Computed values

Calculations on the F–Si complex (F(O)–Si(Y)) in cubic yttria (charge -2, on the Y site with 6 O at 2.25 to 2.33 Å, atom: Y with 1 F at 2.19 Å and 5 O at 2.19 to 2.41 Å, 2.2 Å from the defect) with r2SCAN ΔSCF (remark: such values missed their lab check, which had only other elements; less sure, as charge may have moved towards the hole) yield an Y 3d XPS chemical shift vs. the equivalent site in the defect-free crystal of -0.65 eV, an Y 3d core-level binding energy shift relative to the average over Y sites in the perfect crystal of -0.57 eV and a screening contribution to the Y 3d binding-energy shift with respect to the corresponding site in the pristine crystal of -0.21 eV.